Computed values

When Sr2Pt2Zn in C2/c is calculated with DFT-r2SCAN, the ħω_p is 3.01 eV, the √⟨v_F²⟩ is 4.97 ×10⁵ m/s, the interconnect figure of merit ρλ is 28.7 ×10⁻¹⁶ Ω m², the plasma frequency along the direction where it is lowest is 2.48 eV, the highest plasma frequency ω_p in any direction is 3.54 eV and the resistivity scaling figure of merit ρλ for the best axis is 21.8 ×10⁻¹⁶ Ω m². When NdAuAl in Pnma is calculated with DFT-r2SCAN, the ħω_p is 3.12 eV, the √⟨v_F²⟩ is 3.35 ×10⁵ m/s, the interconnect figure of merit ρλ is 18.4 ×10⁻¹⁶ Ω m², the plasma frequency along the direction where it is lowest is 2.69 eV, the highest plasma frequency ω_p in any direction is 3.78 eV and the resistivity scaling figure of merit ρλ for the best axis is 12.5 ×10⁻¹⁶ Ω m². When Cu2ZnGeTe3S in Cm is calculated with r2SCAN+rVV10, the elastic modulus c11 is 103 GPa, the elastic modulus c12 is 30.0 GPa, the elastic modulus c13 is 51.8 GPa, the elastic modulus c22 is 110 GPa, the elastic modulus c23 is 51.0 GPa and the elastic modulus c33 is 86.4 GPa. We ran DFT-r2SCAN on PuH2CP2O6 in C2/m and found that its site-resolved magnetic moment (Pu) is 3.62 μB. When NaFe4Sb12 in Im-3 is calculated with DFT-r2SCAN (remark: metallic, and in good metals electrons carry most of the heat), the Pugh's ratio B/G is 1.39, the P-wave velocity V_P is 4.38 km s⁻¹, the transverse elastic wave velocity v_t is 2.65 km s⁻¹, the Debye sound velocity v_D is 2.93 km s⁻¹, the Θ_D is 307 K and the lower limit of lattice thermal conductivity is 0.67 W/(m·K). When Hf2TiNi2Pd2As4 in Pm is calculated with DFT-r2SCAN, the number of 5d electrons per hafnium atom in filled states is 3.1, the Hf 5d-band center vs. E_F (occupied states) is -3.35 eV, the number of 3d electrons per titanium atom in filled states is 2.9, the Ti 3d-band center vs. E_F (occupied states) is -2.39 eV, the number of 3d electrons per nickel atom in filled states is 8.9 and the Ni 3d-band center vs. E_F (occupied states) is -2.19 eV. We ran r2SCAN+rVV10 on Y4RhTe2Se in P2/m and found that its spectral position of the reflectivity minimum is 710 nm and its reflectance R(λ_dip) is 23 %. We ran DFT-r2SCAN on La2RhGe in P2_1/m and found that its ħω_p is 2.65 eV, its √⟨v_F²⟩ is 3.60 ×10⁵ m/s, its interconnect figure of merit ρλ is 26.9 ×10⁻¹⁶ Ω m², its plasma frequency along the direction where it is lowest is 1.69 eV, its highest plasma frequency ω_p in any direction is 3.40 eV and its resistivity scaling figure of merit ρλ for the best axis is 17.1 ×10⁻¹⁶ Ω m².